Computed values

Crystal & Space group & System & Method & N↑ − N↓ summed over all N atoms [electrons] & N↑ − N↓ summed over all Si atoms [electrons] \\
\hline
beta-Si3N4 & P63/m & vacancy of Si, charge 0, spin 1, about Cs symmetry & DD-PBE0 on HSE06 geometries & 1.97 & 0.03 \\